Simulation summary

Within r2SCAN+U, PaPuV2O8 (P1, #1) is found to have a ⟨V_Bader⟩(Pa) of 14.8 Å^3, a ⟨V_Bader⟩(Pu) of 15.0 Å^3, a ⟨V_Bader⟩(V) of 7.7 Å^3 and a ⟨V_Bader⟩(O) of 12.0 Å^3.